transition-state theory on HSE06-D3(BJ)//r2SCAN+rVV10 predicts that the reaction O-H* + SiH4 → O-SiH3* + H2 on amorphous SiO2 surface bearing 4.1 OH groups per nm² (A = 1.45 nm², P = 10 Pa) (remark: not checked against measurements; one patch of a glass that a learned potential made; the slab has a lower form) has a lg(k_des/s⁻¹) for gaseous product desorption, T = 250 °C of 12.2.
transition-state theory on optB88-vdW//r2SCAN+rVV10 gives the reaction O-H* + Ru(EtCp)2 → O-Ru(EtCp)* + EtCpH (Ru(EtCp)2 = bis(ethylcyclopentadienyl)ruthenium) at a full inhibitor layer of acetic acid (bound by AcOH + OH* → C2H3O2* + H2O; 5.4 per nm²), less one molecule per cell, on amorphous Al2O3 with 7.2 OH per nm² (1.11 nm² cell, gas at 10 Pa) (remark: not checked against measurements; one patch of a glass that a learned potential made; the reference layer relaxed to a lower form; the slab has a lower form; with estimated vibrations) a lg(k_des/s⁻¹) for gaseous product desorption, T = 250 °C of 12.4.